transition-state theory on optB88-vdW//r2SCAN+rVV10 predicts that the reaction Ru(dmbd)(CO)3 → Ru(dmbd)(CO)2* + CO (Ru(dmbd)(CO)3 = tricarbonyl(2,3-dimethylbutadiene)ruthenium) at a full inhibitor layer of trimethoxy(propyl)silane (bound by Si(nPr)(OMe)3 + H* → SiC5H13O2* + CH4O; 2.8 per nm²) on non-crystalline SiO2 with 4.1 surface OH groups per square nanometer (surface cell area 1.45 nm², p = 10 Pa) (remark: not checked against measurements; from a constrained structure, not a true saddle; one patch of a glass that a learned potential made; the slab has a lower form; with estimated vibrations) has a log10 of the forward rate constant from the adsorbed state (s⁻¹) at 250 °C of -36.6. DFT (r2SCAN) gives a Ga atom (with a share of the trapped electrons; neighbours O at 1.87, 1.93 and 2.06 Å; nearest metal In at 2.85 Å; 1.55 Å from the defect) at an O vacancy (charge 0; the missing O was bonded to 2 In, 1 Ga and 1 Zn; nearest metals Ga at 1.5 Å, Zn at 2.2 Å, In at 2.3 Å, In at 2.8 Å and Ga at 3.3 Å) in non-crystalline InGaZnO4 formed by cooling at 270 kelvin per picosecond (remark: not checked against measurements; a learned potential made the glass; with the core hole its sign may differ) a Ga 1s BE shift (initial state only) vs. mean Ga BE of the defect-free film of 0.23 eV and an initial-state Ga 1s core-level binding energy shift relative to the same atom in the defect-free structure of 0.07 eV. hybrid DFT (HSE06) predicts that substitutional Ag on the Si site (Ag(Si)) in beta-Si3N4 in #176 (ground-state configuration in each charge state) (remark: the supercell may bias an open shell's anisotropy; not checked against measurements) has a minimum eigenvalue of the elastic dipole tensor P(q = -2), electron chemical potential at the VBM (positive for a defect that expands the host) of 15.5 eV, a second-largest principal value of the elastic dipole tensor P_ij at q = -2 with the Fermi level at the valence band edge (positive sign for expansion) of 27.4 eV and a largest elastic dipole eigenvalue at charge -2, Fermi energy at the valence-band maximum (positive if the lattice expands) of 27.5 eV. r2SCAN + Boltzmann transport with a constant mean free path predicts that SrNi2As2 in I4/mmm (r2SCAN structure) (remark: this method missed its lab check; the bands' parts of the mean Hall coefficient nearly cancel, so unequal scattering could change even its sign; so anisotropic that a polycrystal's value can lie far from the mean) has a weak-field ordinary Hall coefficient at 295 K with the magnetic field along the a axis of 0.220 ×10⁻¹⁰ m³/C, a normal Hall coefficient at 295 K in a weak magnetic field parallel to c (negative for n-type conduction) of -0.221 ×10⁻¹⁰ m³/C and a 295 K ordinary Hall coeff. (low field, avg. over directions, − for electrons, + for holes) of 0.073 ×10⁻¹⁰ m³/C.